Computed values

| Crystal | Method | Remark | Result |
|---|---|---|---|
| Hf on an a-HfO<sub>2</sub> substrate | r²SCAN | a learned potential made the glass; this method failed a lab check: effective work function on HfO₂ | effective work function 3.45 eV |
| Ca on an a-HfSiO<sub>4</sub> substrate | r²SCAN | a learned potential made the glass; this method failed a lab check: effective work function on HfO₂ | effective work function 3.63 eV |
| HfSb on an a-ZrO<sub>2</sub> substrate | r²SCAN | a learned potential made the glass; this method failed a lab check: effective work function on HfO₂ | effective work function 3.71 eV |
| CdNi on an a-HfSiO<sub>4</sub> substrate | r²SCAN | a learned potential made the glass; this method failed a lab check: effective work function on HfO₂ | effective work function 4.00 eV |
| LaSb on amorphous SiO2 | r²SCAN | a learned potential made the glass | effective work function 3.12 eV; work function of the metal surface exposed by separating the interface 2.62 eV; unrelaxed W<sub>ad</sub> 1.37 J m⁻² |
| TaY on an a-HfO<sub>2</sub> substrate | r²SCAN | a learned potential made the glass; this method failed a lab check: effective work function on HfO₂ | effective work function 3.31 eV |
| Nb3Si on amorphous Al2O3 | r²SCAN | a learned potential made the glass; this method failed a lab check: effective work function on HfO₂ | effective work function 3.97 eV |
| Os on amorphous HfO2 | r²SCAN | a learned potential made the glass; this method failed a lab check: effective work function on HfO₂ | effective work function 4.40 eV |
| CoTa on an a-ZrO<sub>2</sub> substrate | r²SCAN | a learned potential made the glass; this method failed a lab check: effective work function on HfO₂ | effective work function 4.01 eV |
| InTi on an a-HfO<sub>2</sub> substrate | r²SCAN | a learned potential made the glass; this method failed a lab check: effective work function on HfO₂ | effective work function 3.72 eV |
| Rh<sub>3</sub>La on an a-SiO<sub>2</sub> substrate | r²SCAN | a learned potential made the glass | effective work function 3.67 eV; work function of the metal surface exposed by separating the interface 2.46 eV; unrelaxed W<sub>ad</sub> 1.70 J m⁻² |
| Bi3Pt on amorphous SiO2 | r²SCAN | a learned potential made the glass | effective work function 3.97 eV; work function of the metal surface exposed by separating the interface 3.99 eV; unrelaxed W<sub>ad</sub> 0.036 J m⁻² |
| Ta3Sc on amorphous ZrO2 | r²SCAN | a learned potential made the glass; this method failed a lab check: effective work function on HfO₂ | effective work function 3.74 eV |
| Ta<sub>3</sub>Ir on an a-HfO<sub>2</sub> substrate | r²SCAN | a learned potential made the glass; this method failed a lab check: effective work function on HfO₂ | effective work function 3.77 eV |
| Sn<sub>3</sub>Pt on an a-ZrO<sub>2</sub> substrate | r²SCAN | a learned potential made the glass; this method failed a lab check: effective work function on HfO₂ | effective work function 4.26 eV |
| Ru<sub>3</sub>Hf on an a-HfO<sub>2</sub> substrate | r²SCAN | a learned potential made the glass; this method failed a lab check: effective work function on HfO₂ | effective work function 4.08 eV |